r²SCAN run on Sc3NiPd2Sn3 in P-62m finished: mean interband ε″ (800–2500 nm) = 24
r²SCAN run on Ba₄Pd₃Cu in Pmm2, #25 finished: mean interband ε″ (800–2500 nm) = 17
r²SCAN run on Mg₂RhCu₂ in R3̄m, #166 finished: mean interband ε″ (800–2500 nm) = 29
r²SCAN run on Ba₃Mg₂Sn₉ in Immm, #71 finished: mean interband ε″ (800–2500 nm) = 28
r²SCAN run on NbNi₂B₂ in Cmc2₁, #36 finished: mean interband ε″ (800–2500 nm) = 45
r²SCAN run on Ir₅InGa₄ in P4/mmm, #123 finished: mean interband ε″ (800–2500 nm) = 27
r²SCAN run on VRhZn in P4/nmm, #129 finished: mean interband ε″ (800–2500 nm) = 45
r²SCAN run on LaAu₂AlGe in P4/nmm, #129 finished: mean interband ε″ (800–2500 nm) = 26
r²SCAN run on La2Pd4ZnAs3 in P-4m2 finished: mean interband ε″ (800–2500 nm) = 28
r²SCAN run on MoRh₄Pt₄ in I4/mmm, #139 finished: mean interband ε″ (800–2500 nm) = 90
r²SCAN run on PdCu₁₂Au₃ in P4/mmm, #123 finished: mean interband ε″ (800–2500 nm) = 47
r²SCAN run on ScNb5C6 in C2/m finished: mean interband ε″ (800–2500 nm) = 27
r²SCAN run on Ba₂Cu₃InGe₄ in P4̄m2, #115 finished: mean interband ε″ (800–2500 nm) = 22
r²SCAN run on Sc₈C₂N₃ in C2/m, #12 finished: mean interband ε″ (800–2500 nm) = 12
r²SCAN run on La2ScPd3Sn4 in P-4m2 finished: mean interband ε″ (800–2500 nm) = 25
r2SCAN+rVV10 run on La₂NiCuBi₄ in P4̄m2, #115 finished: mean interband ε″ (800–2500 nm) = 24
r²SCAN run on Hf₂RhGa₂ in P4/mbm, #127 finished: mean interband ε″ (800–2500 nm) = 27
r2SCAN+rVV10 run on Ir3AuBi8 in R-3 finished: mean interband ε″ (800–2500 nm) = 34
r²SCAN run on MgTiRhZn in P4mm, #99 finished: mean interband ε″ (800–2500 nm) = 29
r2SCAN+rVV10 run on Ba₄IrAuI₂ in P2/m, #10 finished: mean interband ε″ (800–2500 nm) = 3.8
r²SCAN run on Sc₄Rh₂CuAg in R3̄m, #166 finished: mean interband ε″ (800–2500 nm) = 24
r²SCAN run on Cu₂ZrSi in Cmcm, #63 finished: mean interband ε″ (800–2500 nm) = 27
r²SCAN run on AgSn₄ in P4/nbm, #125 finished: mean interband ε″ (800–2500 nm) = 67
r²SCAN run on NbCuIn in I4mm finished: mean interband ε″ (800–2500 nm) = 29